tetragonal Mg2TeSe (P4/mmm, no. 123) by PET-MAD-S 1.6 (machine-learned potential) -> mixing enthalpy with respect to Fm-3m MgSe and Fm-3m MgTe 59.04 meV/atom